the reaction SiH2Cl2* → SiH2Cl* + Cl* on Si-terminated IrSi(011) (axes b < a < c) precovered with 4.4 PF3 per nm² (1.57 nm² cell) was studied in optB88-vdW//rev-vdW-DF2 (remark: the same calculation in rev-vdW-DF2 missed its lab check on clean surfaces' barriers; the clean surface's value is doubtful; it binds differently on the clean surface), where its E_TS(covered) − E_TS(clean), both relative to the gas phase equals 1.11 eV.
Within r2SCAN, substitutional N on an O site with added H near the amorphous Al2O3/amorphous InGaZnO4 interface (6.5 Å into the amorphous InGaZnO4 from interface 1) (remark: one site in one model; includes a wider rearrangement of the stack; the passivant doesn't stay bonded at the defect; not checked against measurements) is found to have a binding energy of H relative to a free H atom (positive if bound), charge state +3 before and after binding of 3.07 eV and a binding energy of H relative to a free H atom (positive if bound), charge state +2 before and after binding of 2.85 eV.
the reaction Si2H6* + F* → SiH3SiH2* + HF* on Si-terminated PtSi(011) (axes b < a < c) precovered with 5.1 F per nm² (1.58 nm² cell) was studied in RPBE//rev-vdW-DF2 (remark: the surface itself rearranges; only an estimate, as no saddle converged; the clean surface's value is doubtful), where its E_TS(covered) − E_TS(clean), both relative to the gas phase equals 2.20 eV.
The band of the rock of CH3 bonded to C (mixed with the C-C stretch of CH3 bonded to C; rock of CH3 bonded to N; the lower in wavenumber of 2 such; 3 modes per cell) at the reacting site after the step Si-H* + Hf(NEtMe)4 → Si-Hf(NEtMe)3* + HNEtMe on Si(100)-(2×1), with one H on each dimer atom (1.2 nm² cell) was studied in PBEsol (remark: the product may have lower forms), where its ω_harm (intensity-weighted mean) equals 1046 cm⁻¹.
Within HSE06, V_O + 2 H near the m-HfO2(001)/a-SiO2 interface (2.5 Å into the monoclinic HfO2 from interface 1) (remark: one site in one model) is found to have a M_tot (spin) for charge state +1 of 1 μB and a largest Hirshfeld atomic magnetic moment, on Hf, in charge state +1 of 0.31 μB.
A defect pair of scandium replacing magnesium and the oxygen vacancy in MgO (charge 0, spin 1/2, about C2v symmetry, nucleus: Mg with 5 O at 2.07 to 2.13 Å, 2.94 Å from the atom with the most spin, mean of 2 alike) was studied in HSE06, where its e²qQ/h for ²⁵Mg equals -0.93 MHz, its atomic spin population (Voronoi partitioning) equals 0.010 electrons, its s-projected spin magnetization within the atom's PAW sphere equals -0.001 electrons and its d-orbital spin population in the atom's PAW sphere equals 0.001 electrons.
The reaction Sn(NH2)3* + F* + NH3(g) → Sn(NH2)4* + HF(g) at a top Sn atom (originally bonded to 6 F) on SnF4(001) (1.65 nm² cell) was studied in r²SCAN+rVV10 (remark: not checked against measurements; a state may be metastable), where its reaction energy of the ligand uptake step equals 0.12 eV.
Within optB88-vdW on rev-vdW-DF2 geometries, an ordered monolayer of the phosphonic acid C6H7O3P (R-PO(OH)2 → RPO3H* + ½ H2, R = phenyl) on pristine Rh(111) (3.22 molecules per nm², 1 per cell) (remark: not checked against measurements) is found to have a per-molecule reaction energy ΔE_r (from the uncoated surface and gaseous reactant, ΔE_r < 0 favorable) of -1.98 eV.